First-principles data

r²SCAN+rVV10 predicts that the RuAl(110)/single-layer PdS2 junction (remark: the sheet didn't stay whole) has a W_ad (unrelaxed) of 2.720 J/m2, an interfacial spacing of 2.039 angstrom, a WF of the contact of 4.827 eV and a ΔE_vac on adding the sheet of 0.564 eV.

r²SCAN+rVV10 predicts that AgAuF4(100) on top of SnO(001) has a work per unit area to separate the interface into two free surfaces of 1.74 J/m2, a shortest interatomic distance across the interface of 2.00 angstrom and an interfacial dipole of 2.51 eV.

r²SCAN+rVV10 gives monoclinic HfO2(11-1) on top of WSi2(001) (remark: this method missed its lab check) a bulk static ε_r of the film material along the surface normal of 16.7 and a bulk electronic dielectric constant of the film material normal to the interface of 4.52.

HSE06 with spin–orbit coupling gives In0.1875Al0.5625Ga0.25As0.9375Sb0.0625/Ge on Ge(110) (remark: this method failed a lab check: barrier for electrons) a conduction band step from In0.1875Al0.5625Ga0.25As0.9375Sb0.0625 to Ge of -0.138 eV.

r²SCAN+rVV10 with HSE06 band edges gives Ca4P2O(001) covered by ScNi2(100) (remark: this method failed a lab check: a barrier's change between two metals on one substrate) an electron injection barrier of 0.65 eV and a hole injection barrier of 1.39 eV.

DFT-r2SCAN gives a Pt5Ga3 contact to Si(111) a specific interface energy γ_i of -0.45 J/m2.

DFT-r2SCAN predicts that the interface between largely disordered RuSr and a-Al2O3, with 7 interfacial O atoms per nm² (remark: a learned potential made the glass; this method failed its lab check) has an effective metal work function of 3.247 eV.

r²SCAN+rVV10 gives KTbS2(10-14) on top of Mg2PN3(100) a work per unit area to separate the interface into two free surfaces of 0.79 J/m2, a shortest interatomic distance across the interface of 2.43 angstrom and an interfacial dipole of 0.48 eV.

r²SCAN+rVV10 predicts that the Sb(0001)–VC(001) interface has a reversible work per unit area to separate the interface into two free surfaces of 0.67 J/m2, a Young–Dupré contact angle of 0 ° and an interfacial separation of 2.66 angstrom.

r²SCAN+rVV10 with HSE06 band edges gives the Cu3AsS4(110)/AgCu2PS4(110) heterojunction a valence band step from AgCu2PS4 to Cu3AsS4 of 0.33 eV and a conduction band step from AgCu2PS4 to Cu3AsS4 of -1.20 eV.

r²SCAN+rVV10 with HSE06 band edges gives monolayer SnS2 on Pd(100) (remark: this method failed a lab check: a barrier's change between two contacts, against spectra) an electron injection barrier of 0.405 eV and a hole injection barrier of 2.059 eV.

As measured, the interface of InSb with CdTe has a valence band offset of 0.87 eV (in size, (100) face, room temperature deposit, not ordered, abrupt interface, soft X-ray photoemission). r²SCAN+rVV10 with HSE06 band edges gives the CdTe(100)/InSb(100) heterojunction, coincidence cell 2 a valence band step from InSb to CdTe of -0.44 eV.

r²SCAN+rVV10 gives CrO2(101) on top of BeO(10-10) (remark: this method failed a lab check: work of separation) a work per unit area to separate the interface into two free surfaces of 1.76 J/m2.

r²SCAN+rVV10 with HSE06 band edges predicts that a vertical HfSSe/SnS heterostructure of monolayers has a conduction band step from SnS to HfSSe of -1.612 eV.

HSE06 with spin–orbit coupling gives AlAs0.9375P0.0625/AlAs0.8125P0.1875 on GaAs(001) a conduction band step from AlAs0.9375P0.0625 to AlAs0.8125P0.1875 of -0.073 eV, a valence band step from AlAs0.8125P0.1875 to AlAs0.9375P0.0625 of 0.046 eV, a theoretical bandgap of AlAs0.9375P0.0625 of 1.987 eV and a theoretical bandgap of AlAs0.8125P0.1875 of 1.959 eV.

r²SCAN+rVV10 with HSE06 band edges gives the Ba2ZnN2(110)/InNbO4(010) heterojunction a valence band step from InNbO4 to Ba2ZnN2 of 2.51 eV and a conduction band step from InNbO4 to Ba2ZnN2 of -1.18 eV.

r²SCAN+rVV10 with HSE06 band edges predicts that Pnma LaYO3(100) on F-43m BeTe(100) has a valence band step from BeTe to LaYO3 of -3.33 eV and a conduction band step from BeTe to LaYO3 of 0.64 eV.

a dielectric-dependent hybrid with spin–orbit coupling gives the β-Al1.5In0.5O3/β-Al0.75Ga1.25O3 interface, (−201) orientation, at the in-plane lattice constant of β-Al0.75Ga1.25O3 a conduction band step from β-Al1.5In0.5O3 to β-Al0.75Ga1.25O3 of -0.305 eV, a theoretical bandgap of β-Al1.5In0.5O3 of 6.091 eV and a theoretical bandgap of β-Al0.75Ga1.25O3 of 5.946 eV.

r²SCAN+rVV10 predicts that MoGe2(100) on top of MgV2O6(10-1) (remark: this method failed a lab check: work of separation) has a work per unit area to separate the interface into two free surfaces of 1.22 J/m2.

r²SCAN+rVV10 predicts that the Zr(0001)–PbWO4(101) interface (remark: the interface didn't stay intact; this method failed its lab check) has a reversible work per unit area to separate the interface into two free surfaces of 2.87 J/m2, an adhesion energy W_ad (capped at twice the metal's surface energy) of 2.87 J/m2 and a Young–Dupré contact angle of 62 °.

r²SCAN+rVV10 with HSE06 band edges predicts that As2Te3(100) covered by Ni3Sn4(100) (remark: this method failed a lab check: a barrier's change between two metals on one substrate) has an electron injection barrier of 0.18 eV and a hole injection barrier of 0.48 eV.

DFT-r2SCAN predicts that the amorphous SiO2/largely crystalline HfO2 stack with an Yb–Ba oxide layer, 75% Yb and 25% Ba (remark: a learned potential made the glass) has a Vth change of -0.688 V, a thickness increase of 2.659 angstrom and an excess energy per cation over the crystalline oxide of -0.295 eV.

HSE06 with spin–orbit coupling predicts that the ZnS0.3125Se0.5Te0.1875/AlAs0.75P0.1875Sb0.0625 interface, (110) orientation, at the in-plane lattice constant of Ge (remark: this method failed a lab check: barrier for electrons) has a conduction band step from ZnS0.3125Se0.5Te0.1875 to AlAs0.75P0.1875Sb0.0625 of 0.108 eV.

r²SCAN+rVV10 predicts that MoP(0001) on top of CdAs2(110) has a shortest interatomic distance across the interface of 2.50 angstrom and an interfacial dipole of -0.08 eV.

a dielectric-dependent hybrid with spin–orbit coupling predicts that the KTaO3/SrSn0.25Ti0.75O3 interface, (001) orientation, at the in-plane lattice constant of SrTiO3 (remark: this method failed a lab check: barrier for electrons) has a conduction band step from KTaO3 to SrSn0.25Ti0.75O3 of 0.192 eV.

r²SCAN+rVV10 predicts that the Cu(111)–V2C(111) interface has a reversible work per unit area to separate the interface into two free surfaces of 3.16 J/m2, an adhesion energy W_ad (capped at twice the metal's surface energy) of 3.16 J/m2, a Young–Dupré contact angle of 45 ° and an interfacial separation of 1.47 angstrom.

r²SCAN+rVV10 predicts that WN(0001) on top of YScO3(110) (remark: this method failed a lab check: work of separation) has a work per unit area to separate the interface into two free surfaces of 2.57 J/m2.

DFT-r2SCAN predicts that a RhAs contact to 4H-SiC(000-1) has a specific interface energy γ_i of 1.13 J/m2.

r²SCAN+rVV10 with HSE06 band edges predicts that Fm-3m SrS(100) on Pmn21 AgCd2GaS4(100) has a valence band step from AgCd2GaS4 to SrS of -0.47 eV and a conduction band step from AgCd2GaS4 to SrS of 0.72 eV.

HSE06 with spin–orbit coupling gives the GaAs/In0.25Ga0.75As0.375P0.625 interface, (001) orientation, at the in-plane lattice constant of GaAs a conduction band step from GaAs to In0.25Ga0.75As0.375P0.625 of 0.106 eV, a valence band step from In0.25Ga0.75As0.375P0.625 to GaAs of 0.224 eV, a theoretical bandgap of GaAs of 1.304 eV and a theoretical bandgap of In0.25Ga0.75As0.375P0.625 of 1.634 eV.

r²SCAN with HSE06 band edges gives the interface between crystalline Re and a-HfO2, with 7 interfacial O atoms per nm² (remark: a learned potential made the glass; doubtful) a hole injection barrier of 3.089 eV.

r²SCAN with HSE06 band edges gives a Ti2Ga contact to AlGaN2(0001) (remark: this method failed its lab check) an electron injection barrier of 0.38 eV and a hole injection barrier of 3.80 eV.